monoclinic SrSnGeO5 [No. 15], substitutional Sb on the Sn site, substitution level 1/4 / r2SCAN+rVV10+SOC / substitutional energy: 2.32 eV
rhombohedral Y8AsP3Te4 [No. 166], substitutional Lu on the Y site (next to 1 As, 2 P and 3 Te), substitution level 1/16 / GGA-PBEsol / substitutional energy: 0.34 eV
MgRuIn2 [Cmcm], Os substituting for Ru, 1 in 6 / r2SCAN+rVV10 / substitutional energy: 0.78 eV
triclinic Mg13Ag2 [No. 2], substitutional In on the Ag site, substitution level 1/6 / r²SCAN / substitutional energy: 0.16 eV
zinc blende BeS, substitutional Ge on the S site, substitution level 1/27 / LDA (remark: doubtful: it includes the strain energy of another functional's geometry) / substitutional energy: 5.81 eV
tetragonal AgGaTe2 [No. 122], substitutional Al on the Ag site, substitution level 1/8 / r²SCAN (remark: doubtful) / substitutional energy: 1.32 eV
tetragonal Sc2CoAl8 [No. 123], substitutional Nb on the Sc site, substitution level 1/8 / optB88-vdW (remark: doubtful: it includes the strain energy of another functional's geometry) / substitutional energy: 0.83 eV
triclinic Hf2TiPd2Ni2Sb4 [No. 1], substitutional Cu on the Ni site (site 1 of 2), substitution level 1/6 / HSE06 / substitutional energy: 0.90 eV
Au5Cu3Sn8 [P-3m1], Si substituting for Sn (site 4 of 4), 1 in 24 / GGA-PBEsol / substitutional energy: 0.71 eV
rhombohedral ZnReF6 [No. 148], substitutional Ag on the Zn site, substitution level 1/4 / GGA-PBEsol / substitutional energy: 2.62 eV
monoclinic RbK2TlCl4 [No. 10], substitutional Br on the Cl site (next to 3 K, 1 Rb and 2 Tl), substitution level 1/16 / r2SCAN+rVV10 (remark: doubtful: it includes the strain energy of another functional's geometry) / substitutional energy: 0.29 eV
tetragonal Ni2B [No. 140], substitutional Sc on the Ni site, substitution level 1/16 / GGA-PBEsol / substitutional energy: -0.06 eV
rhombohedral Mo3S3I [No. 148], substitutional Te on the I site, substitution level 1/4 / r2SCAN+SOC / substitutional energy: 0.72 eV
cubic Ca6SnO8 [No. 225], substitutional Ga on the Sn site, substitution level 1/4 / GGA-PBEsol / substitutional energy: 2.14 eV
tetragonal Ag3PSe4 [No. 121], substitutional Zn on the Ag site (site 1 of 2), substitution level 1/12 / PET-OMAD-S (machine-learned potential) / substitutional energy: -0.34 eV
Sr2Pd3 [C2/c], Ta substituting for Sr, 1 in 12 / r²SCAN / substitutional energy: 3.16 eV